Computed values

DFT-LDA run on tetragonal Cu₂O₄S₂Sb₂Y (I4/mmm, #139) finished: density of electronic states g(E) within roughly 0.4 eV on either side of the Fermi level = 0.295 states/eV per atom
GGA-PBEsol run on Co3Si (Cmcm) finished: a-axis length = 6.192 Å, unit-cell edge length b = 7.332 Å, c lattice constant = 3.641 Å, density = 8.232 g/cc, nearest-neighbor distance averaged over all atoms = 2.312 Å, smallest interatomic separation = 2.297 Å
GGA-PBEsol run on MgPd5Ag4 (P4/mmm), (101) surface, 6.2 Å film finished: WF = 4.54 eV
PET-OMat-S+D3(BJ) (machine-learned potential) run on Te2As2S (R-3m) finished: elastic constant C44 = 13.80 GPa, Hill-averaged Poisson ratio = 0.275
r2SCAN meta-GGA run on NiPt₅, (010) surface slab, ≈12-Å-thick layer finished: density of electronic states g(E) within roughly 0.2 eV on either side of the Fermi level = 1.240 states/eV per atom, spin polarisation near the Fermi level = -28.54 %, maximum spin magnetic moment on a single atom = 1.099 μ_B
HSE06 hybrid DFT run on Mo2Se3Te, S substituting for Se (site 2 of 3) in a sheet, 1 in 18 (remark: doubtful) finished: VBM depth below vacuum = 5.88 eV
GGA-PBEsol run on tetragonal AgAlMg₂S₄ (I4̄2m, #121) finished: minimum optical phonon frequency ω_min at the Γ point (imaginary modes negative) = 60.25 1/cm
HSE06 hybrid DFT run on RhRuTiZn, (110) surface slab, about 8 Å thick, with iridium in place of the outermost rhodium finished: theoretical band gap = 0.00 eV
DFT-LDA run on trigonal Au₂Pt₃ (P3̄m1, #164), Cd_Au, substitution level 1/14 finished: density of electronic states g(E) within roughly 0.4 eV on either side of the Fermi level = 0.944 states/eV per atom
vdW-DF-cx run on rhombohedral Se₆TaTiZr (R3, #146), atomically thin sheet, layer count 2 finished: density of electronic states g(E) within roughly 0.2 eV on either side of the Fermi level = 0.458 states/eV per atom
PET-OMat-S (machine-learned potential) run on orthorhombic SbScTe₃(010) slab (Pnma, #62), 6.3 Å thick finished: γ_surf = 0.45 J/m2
GGA-PBEsol run on orthorhombic Cl₃F₃LuY (Fmm2, #42) finished: atomic volume = 26.0 Å^3/atom
GGA-PBEsol run on monoclinic Rb₂Se₅(010) slab (C2/m, #12), 12.7 Å thick finished: VBM depth below vacuum = 4.42 eV
r²SCAN+D3(BJ) run on trigonal CdS₂TeZn₂(112̄0) slab (P3m1, #156), 6.1 Å thick finished: electron affinity (EA) = 3.62 eV
HISS run on trigonal CuIO₆Sr (P312, #149) finished: magnetic moment per atom = 0.22 Bohr magnetons per atom
r2SCAN meta-GGA run on orthorhombic Au₂GaLaZn (F222, #22) finished: atomic volume = 21.0 Å^3/atom
r2SCAN meta-GGA run on MnOF2 (P21/c), (010) surface, 12.3 Å film finished: electron affinity (EA) = 6.09 eV
GGA-PBEsol run on rhombohedral Ag₃AuIn (R3m, #160) (remark: without LO-TO splitting) finished: highest optical phonon frequency at Γ = 166 1/cm
vdW-DF3-opt1 run on AgF₅K, (100) surface slab, thickness: approx. 13 Å, indexing: ordered cell finished: density of electronic states g(E) within roughly 0.2 eV on either side of the Fermi level = 0.072 states/eV per atom
rev-vdW-DF2 run on triclinic CGe₁₀Si₅ (P1, #1), neutral v_Ge (site 4 of 10), periodic cell with 32 atoms finished: density of electronic states g(E) within roughly 0.4 eV on either side of the Fermi level = 0.142 states/eV per atom
rVV10 run on orthorhombic MoNbS₈Sn₂ (Pmm2, #25) finished: density of electronic states g(E) within roughly 0.4 eV on either side of the Fermi level = 0.511 states/eV per atom
HSEsol run on rhombohedral GeMn₂Ni₃ (R3̄m, #166), neutral Oᵢ, periodic cell with 24 atoms finished: density of electronic states g(E) within roughly 0.4 eV on either side of the Fermi level = 0.343 states/eV per atom, spin polarisation near the Fermi level = -21.25 %, M_tot per cell = 38.75 μ_B, maximum spin magnetic moment on a single atom = 4.238 μ_B
SevenNet-0 (machine-learned potential) run on hexagonal CaO₃Pt (P6₃22, #182) finished: formation enthalpy = -1.50 eV/atom
HSE06 hybrid DFT run on AsNbO4 (Pc), neutral O vacancy (site 1 of 4), 24-atom cell finished: theoretical largest spacing between adjacent energy levels near the Fermi level = 1.868 eV, theoretical E_LUMO − E_HOMO = 1.868 eV
r2SCAN meta-GGA run on Se₈TaZr₃, neutral v_Se (site 3 of 4) in a sheet, periodic cell with 36 atoms finished: WF = 5.02 eV
MS1 run on CGaTi₂ MAX phase, In_Ti, substitution level 1/16 (remark: doubtful: it includes the strain energy of another functional's geometry) finished: energy of substitution = 3.42 eV
DFT-LDA run on monoclinic GeNiV(010) slab (P2₁/m, #11), 4.0 Å thick (remark: doubtful: it includes the strain energy of another functional's geometry) finished: γ_surf = 2.25 J/m2
HSE06 hybrid DFT run on monoclinic C₃N₄Zr₇ (Cm, #8), B_C (site 2 of 3), substitution level 1/9 finished: density of electronic states g(E) within roughly 0.4 eV on either side of the Fermi level = 0.190 states/eV per atom
GGA-PBEsol run on triclinic Cu₅Pt₆ (P1, #1), Zn_Cu (site 4 of 5), substitution level 1/15 finished: energy of substitution = -0.79 eV
HSE06 hybrid DFT run on MgCd7Se4Te4 (P3m1), neutral Se-on-Te antisite (site 1 of 4), 48-atom cell finished: theoretical largest spacing between adjacent energy levels near the Fermi level = 1.139 eV, theoretical E_LUMO − E_HOMO = 1.139 eV
r2SCAN meta-GGA run on monoclinic ordered Sc₃Hf₀.₅Ti₁.₅N₄ (Cm, #8) finished: Hf–neighbour distance averaged over the 6 closest atoms = 2.212 Å, Ti–neighbour distance averaged over the 6 closest atoms = 2.174 Å
SOGGA11 run on rhombohedral C₂N₃Ti₄V (R3m, #160), S_N (site 3 of 3), substitution level 1/12 finished: density of electronic states g(E) within roughly 0.4 eV on either side of the Fermi level = 0.395 states/eV per atom